Simulation summary

Formula; Symmetry; System; Theory; Remark; p-projected spin magnetization within the atom's PAW sphere [electrons]
monoclinic zirconium oxide; P2_1/c; C_O–C_O pair, charge +1, spin 1/2, on the O site with 3 Zr at a mean 2.09 Å and the O site with 3 Zr at a mean 2.09 Å, about C1 symmetry, nucleus: O with 4 Zr at 2.13 to 2.34 Å, 2.74 Å from the atom with the most spin; HSE06; -; 0.007
wurtzite ZnO; P63mc; S on O's site next to a vacancy of O, charge +1, spin 1/2, about Cs symmetry, nucleus: O with 4 Zn at 1.93 to 1.99 Å, 3.49 Å from the atom with the most spin, mean of 2 alike; HSE06; this charge is never the stable one; 0.026
m-hafnium dioxide; -; La_Hf–Zr_Hf pair, charge +2, spin 3/2, about C1 symmetry, nucleus: O with 3 Hf at 2.13 to 2.28 Å and 1 O at 2.37 Å, with the most spin; HSE06; -; 0.650
hafnium zirconate (HfZrO4); Pc; Y_Zr–Y_Zr pair, polar orthorhombic phase, Hf and Zr in alternate (001) planes, charge -1, spin 1/2, about C1 symmetry, nucleus: O with 2 Hf at 2.09 to 2.12 Å and 1 Zr at 2.22 Å, 2.71 Å from the atom with the most spin; HSE06; this charge is never the stable one; 0.046
α-quartz silicon(IV) oxide; -; Hf_Si–Li_i pair, charge 0, spin 1/2, about C2 symmetry, nucleus: O with 1 Si at 1.59 Å, 1 Li at 1.82 Å and 1 Hf at 2.04 Å, 2.04 Å from the atom with the most spin, mean of 2 alike; HSE06; this charge is never the stable one; 0.014
rutile TiO2; P42/mnm; Mg on Ti's site next to Mg on Ti's site, charge -1, spin 1/2, about C1 symmetry, nucleus: O with 3 Ti at 1.91 to 2.05 Å, 2.94 Å from the atom with the most spin; HSE06; this charge is never the stable one; 0.021
cubic yttrium(III) oxide; Ia-3; Al_Y–V_O pair, charge +1, spin 1/2, on the Y site with 6 O at a mean 2.28 Å, about C1 symmetry, nucleus: O with 1 Al at 1.87 Å and 3 Y at 2.37 to 2.53 Å, 2.37 Å from the atom with the most spin; HSE06; -; 0.009
magnesium monoxide (MgO); Fm-3m; Ga_Mg–Ti_Mg pair, charge 0, spin 1/2, about C2v symmetry, nucleus: O with 4 Mg at 1.90 to 2.15 Å and 1 Ti at 2.05 Å, 2.05 Å from the atom with the most spin, mean of 2 alike; HSE06; this charge is never the stable one; -0.002
β-gallia; C2/m; Ca_Ga–V_Ga pair, charge -1, spin 1/2, on the Ga site with 4 O at a mean 1.84 Å and the Ga site with 6 O at a mean 2.00 Å, about C1 symmetry, nucleus: O with 3 Ga at 1.83 to 1.95 Å, 2.56 Å from the atom with the most spin; HSE06; -; 0.009
wurtzite AlN; P63mc; Ge on Al's site next to Li on Al's site, charge 0, spin 1/2, about Cs symmetry, nucleus: Li with 4 N at 1.94 to 2.33 Å, part of the defect, 2.33 Å from the atom with the most spin; HSE06; -; 0.002
wurtzite gallium mononitride; P6_3mc; Ca_Ga–Mn_Ga pair, charge 0, spin 3/2, about Cs symmetry, nucleus: N with 1 Mn at 1.77 Å, 2 Ga at 1.97 Å and 1 Ca at 2.29 Å, 1.77 Å from the atom with the most spin; HSE06; -; -0.090
tetragonal strontium titanium oxide; -; point defect Mn_Ti, charge -1, spin 2, about C1 symmetry, nucleus: O with 1 Ti at 1.88 Å, 1 Mn at 1.98 Å and 4 Sr at 2.67 to 2.83 Å, 1.98 Å from the atom with the most spin; HSE06; some of the distortion may be the host's own; 0.001
α-aluminium oxide; R-3c; point defect Pt_Al, charge -2, spin 1/2, about C1 symmetry, nucleus: O with 4 Al at 1.86 to 2.01 Å, 2.9 Å from the atom with the most spin; HSE06; this charge is never the stable one; 0.015
sinoite (disilicon dinitride oxide); -; F_O–P_Si pair, charge +1, spin 1/2, about C1 symmetry, nucleus: N with 1 P at 1.65 Å and 2 Si at 1.77 to 1.78 Å, 1.65 Å from the atom with the most spin; HSE06; -; 0.091
beta-trisilicon tetranitride; -; Ge_Si–Ge_Si pair, charge -1, spin 1/2, about C1 symmetry, nucleus: N with 2 Si at 1.66 to 1.69 Å and 1 Ge at 1.93 Å, 1.93 Å from the atom with the most spin; HSE06; this charge is never the stable one; 0.094
4H-carborundum; -; point defect Be_C, 4H polytype, charge -1, spin 1/2, on the quasi-cubic site of C, about Cs symmetry, nucleus: Be with 4 Si at 1.97 to 2.02 Å, part of the defect and with the most spin; HSE06; -; 0.163
hexagonal La2O3; P-3m1; Sc on La's site, charge +1, spin 1/2, about Cs symmetry, nucleus: O with 1 Sc at 2.01 Å and 3 La at 2.45 to 2.62 Å, 3.01 Å from the atom with the most spin, mean of 2 alike; HSE06; -; 0.040
rutile GeO2; P42/mnm; vanadium (V, which isn't a vacancy) on Ge's site, charge 0, spin 1/2, about D2h symmetry, nucleus: O with 2 Ge at 1.88 Å and 1 V at 1.92 Å, 1.92 Å from the atom with the most spin, mean of 2 alike; HSE06; -; -0.016
hafnon (hafnium(IV) silicate); -; P_Si–Ti_Hf pair, charge 0, spin 1/2, about C2v symmetry, nucleus: O with 1 Si at 1.63 Å, 1 Ti at 2.10 Å and 1 Hf at 2.25 Å, 2.1 Å from the atom with the most spin, mean of 2 alike; HSE06; -; -0.005
h-BN; P63/mmc; B on N's site next to B on N's site, at the measured lattice, charge -1, spin 1/2, about Cs symmetry, nucleus: N with 3 B at 1.44 to 1.45 Å, 3.61 Å from the atom with the most spin, mean of 2 alike; HSE06; -; 0.004